Computed values

Within DD-RSH-CAM, the point defect Cl_i in paratellurite (tellurium dioxide) (remark: this charge state isn't settled) is found to have a distance from the Cl atom to its nearest neighbour, O (charge +3) of 1.62 Å.
Within DFT-r2SCAN, the point defect Cl_i in cubic lanthanum oxide (Ia-3) is found to have a distance from the Cl atom to its nearest neighbour, O (charge +1) of 1.92 Å.